First-principles data

Formula  Symmetry  Case  Functional  Remark  Result
hafnium carbide (HfC)  Fm-3m, no. 225  vacancy-assisted Sn migration, on Hf's site, paired with a vacancy of Hf  DFT-r2SCAN  -  net atomic charge of Sn from Bader analysis, lowest-energy state 1.06 e; magnetic moment of Sn in the lowest-energy state 0 μ_B; ground-state relaxation volume 3.5 Å3; minimum Sn-C distance in the ground state 2.31 Å
Sn atom inserted into amorphous Pd80Si20  -  relaxed from the largest voids, mean over sites  DFT-r2SCAN  a learned potential made the glass  atoms-in-molecules (AIM) charge on Sn at the saddle of the easiest diffusion jump 0.86 e; atoms-in-molecules (AIM) volume of Sn at the saddle of the easiest diffusion jump 16.1 Å3; magnetic moment of Sn at the easiest hop's saddle 0 μ_B; Sn nearest-neighbor distance in the transition state of the easiest hop 2.52 Å
diniobium nitride (Nb2N)  P-31m, no. 162  additional atom of tin, having taken the site of one N, which it pushed off  DFT-r2SCAN  -  partial charge on tin from Bader analysis -0.91 e; Sn site moment, m(Sn) 0 μ_B; defect relaxation volume 28.7 Å3; minimum Sn-Nb distance 2.52 Å; minimum Sn-N distance 3.04 Å
monoclinic hafnium oxide  -  Sn–Sc complex (Sn_Hf–Sc_Hf), charge -1, atom: Sn with 7 O at 2.03 to 2.41 Å, part of the defect  DFT-r2SCAN  -  QTAIM atomic charge of Sn in the ground state 2.56 e